| formula | symmetry | theory | remark | net magnetization [Bohr magnetons per atom] |
|---|---|---|---|---|
| Cr6Re7 | R-3m | DFT (r2SCAN) | - | 0.00 |
| Y3Au7Si4 | C2/m | DFT (r2SCAN) | - | 0.00 |
| Sb2AsTe | P-3m1 | r2SCAN+rVV10 | - | 0.00 |
| Ta3AlC | Pm-3m | DFT (r2SCAN) | the magnetic order is undecided | 0.23 |
| Zr2Pd2In | P4/mbm | DFT (r2SCAN) | - | 0.00 |
| MgP2 | C2/m | r2SCAN+rVV10 | - | 0.00 |
| TbScAgGa3 | P3m1 | DFT (r2SCAN) | 4f moments left out | 0.00 |
| TaMoNi6 | Pmm2 | DFT (r2SCAN) | - | 0.00 |
| normal spinel cobalt gallate | - | r2SCAN+U | - | 0.00 |
| Li3MgGe | R3m | r2SCAN+rVV10 | - | 0.00 |
| Y3In2Ga3O12 garnet | - | DFT (r2SCAN) | - | 0.00 |
| WFe22B6 | F-43m | DFT (r2SCAN) | - | 1.80 |
| LaCuGa2 | Cmmm | DFT (r2SCAN) | - | 0.00 |
| SrPd8Cu4 | I4/mmm | DFT (r2SCAN) | - | 0.00 |
| Sc3SbTe3 | P21/m | r2SCAN+rVV10 | - | 0.00 |
| CuInTe2 | I-42d | hybrid DFT (HSE06) | - | 0.00 |
| Ba3Mg3(TeO6)(PO4)2 | P321 | hybrid DFT (HSE06) | - | 0.00 |
| La4Al2O9 | P21/c | hybrid DFT (HSE06) | - | 0.00 |
| RbLa2Mn2O7 | I4/mmm | r2SCAN+U | the magnetic order is undecided | 0.58 |
| Ag2CuAsS4 | I-4 | hybrid DFT (HSE06) | - | 0.00 |
| BaUO4 | Pbcm | DFT (r2SCAN) | - | 0.00 |
| Y5BiP4 | R-3m | r2SCAN+rVV10 | - | 0.00 |
| Y2RhSi2 | C2/m | DFT (r2SCAN) | - | 0.12 |
| GeSeS | P21/c | DFT (r2SCAN) | - | 0.00 |
| Au3Cd | Pm-3m | DFT (r2SCAN) | - | 0.00 |
| Hf8C4N3 | C2/m | DFT (r2SCAN) | - | 0.00 |
| Mo3Al2C | P4132 | DFT (PBEsol) | - | 0.00 |
| Ba2Ca2P2O | I4/mmm | r2SCAN+rVV10 | - | 0.00 |
| K2BaSnTe4 | I-42m | r2SCAN+rVV10 | - | 0.00 |
| barium nickel fluoride (BaNiF4) | Cmc21 | r2SCAN+U | - | 0.00 |
| β-magnesium arsenide | P-3m1 | DFT (r2SCAN) | - | 0.00 |
| Mg2SnGeN4 | Pmn21 | r2SCANh | - | 0.00 |